DFT results

- amorphous InGaZnO4 of low density (4.75 g/cm³), H atom (neighbours In at 1.90 Å (which has 5 O), In at 1.92 Å (5 O); nearest O at 2.67 and 2.75 Å) at interstitial H (charge -1; as H on metal; nearest metals In at 1.9 Å, In at 1.9 Å, Ga at 3.2 Å, Ga at 3.2 Å and Zn at 3.3 Å): LAK on r2SCAN geometries (remark: such values missed their lab check, which had only other elements; a learned potential made the glass; usually not the lowest form at this charge; includes a lasting rearrangement of the glass) ²H NMR quadrupolar coupling parameter C_Q 0.061 MHz, asymmetry parameter η of the electric field gradient tensor 0.20
- gaseous CH3F, name: fluoromethane: r2SCAN-D4//ωB97X-D3(BJ) ionization energy (adiabatic) 12.07 eV
- Ir(hfac)(CO)2 adsorbed on Ir(211), hfac: hexafluoroacetylacetonate: r2SCAN+rVV10//rev-vdW-DF2 (remark: the same calculation in rev-vdW-DF2 missed its lab check; some starts fell apart, so it may be short-lived) adsorption energy E$_{ads}$ (negative = bound) -5.01 eV, ΔE$_{f}$ (vs. Ir(s), CH$_{4}$(g), H$_{2}$O(g), HF(g), H$_{2}$(g)) 10.51 eV
- non-crystalline In–Ga–Zn oxide with [In]:[Ga]:[Zn] = 5:1:3, Zn atom (bonded to 4 O; 3.65 Å from the defect) at interstitial H (charge -1; as H on metal; nearest metals In at 1.8 Å, Ga at 2.0 Å, Ga at 2.6 Å, Zn at 2.8 Å and In at 3.4 Å): LAK on r2SCAN geometries (remark: such values missed their lab check; a learned potential made the glass; usually not the lowest form at this charge) ⁶⁷Zn quadrupole coupling constant (C_Q) 29.3 MHz
- alpha-cristobalite SiO$_{2}$ (101) surface, single silanol coverage 4.9 /nm², reaction O-SiH(NMe2)2* + O → O-Si(NMe2)2* + OH (hydrogen abstraction by a radical; following O-H* + SiH(NMe2)3 → O-SiH(NMe2)2* + HNMe2; the grafted Si is bonded to one O of the surface), slab model with a 1.63 nm² lateral cell: rev-vdW-DF2//r2SCAN+rVV10 (remark: not checked against measurements; other bonds change too) E(separated products) − E(separated reactants) -0.76 eV
- H_i near the a-SiO$_{2}$/a-InGaZnO$_{4}$ interface, z = 1.9 Å into a-InGaZnO$_{4}$ (z = 0 at interface 2), nearest bonded atoms 1 O at q = +1 and 1 Zn at q = -1: r²SCAN (remark: one site in one model; the H stays a proton, with its electrons on the stack's own atoms; the same calculation in HSE06 missed its lab check) effective correlation energy U_eff at charge state 0 -1.28 eV
- non-crystalline In–Ga–Zn oxide with [In]:[Ga]:[Zn] = 1:3:2, O atom (bonded to 1 In, 1 Ga and 2 Zn; 2.58 Å from the defect) at interstitial H (charge -1; as H on metal; nearest metals Zn at 1.8 Å, In at 1.9 Å, Ga at 2.7 Å, In at 3.2 Å and Ga at 3.2 Å): LAK on r2SCAN geometries (remark: such values missed their lab check; a learned potential made the glass; usually not the lowest form at this charge) ¹⁷O NMR quadrupolar coupling parameter C_Q 1.29 MHz
- β-silicon nitride, Ti interstitial, charge +2, spin 1, about S6 symmetry, nucleus: Ti with 6 N at 2.39 Å, part of the defect and with the most spin: r2SCAN on HSE06 geometries (remark: transition-metal guests' couplings missed their lab check; the orbital term is left out, and may be large; in a test radical the isotropic part was over 25% off the all-electron value) anisotropic HFCC b(⁴⁷Ti) in A∥ = A$_{iso}$ + 2b -0.38 MHz
- dissociation of adsorbed CH$_{3}$O into adsorbed HCHO and an adsorbed H atom on Si-terminated MnP-type RhSi(011) (axes b < a < c): RPBE//rev-vdW-DF2 (remark: not checked against measurements) reaction energy with each species adsorbed separately 0.81 eV
- the gas-phase reaction AlH2(nPr) → AlH2 + nPr: a collision-limit estimate on ωB97M-V//PBE0-D3(BJ) (remark: not checked against measurements) log10 of the upper-bound first-order rate constant (s⁻¹) in the high-pressure limit at 200 °C -18.1, log10 of the upper-bound first-order rate constant (s⁻¹) in the high-pressure limit at 300 °C -11.7, log10 of the upper-bound first-order rate constant (s⁻¹) in the high-pressure limit at 400 °C -7.2
- Si(100)-(2×1), with one H on each dimer atom, C atom (in C3H8N; bonded to 2 H, N and C) of the adsorbed product of the step Si-H* + Hf(NEtMe)4 → Si-NEtMe* + HfH(NEtMe)3, coverage 0.85 per nm²: r2SCAN on r2SCAN+rVV10 geometries (remark: the product may have lower forms) ground-state Bader charge of C 0.37 e, final-state partial charge on C from Bader analysis, including the charge of the core hole -0.75 e, number of electrons gained by the adsorbate on core-hole formation from Bader analysis, which overestimates the charge transfer 0.18
- wurtzite gallium nitride (P6$_{3}$mc, hexagonal), As incorporated on the Ga sublattice, defects of charge +2 at 1 × 10²⁰ cm⁻³, no scattering by free electrons or holes: r2SCAN + T-matrix and Boltzmann transport (remark: this method missed its lab check on dopants that give free carriers; the defect's scattering is probably a little low) 300 K lattice thermal conductivity k$_{⊥c}$ 179 W m-1 K-1, phonon thermal conductivity parallel to the c-axis at T = 300 K 173 W m-1 K-1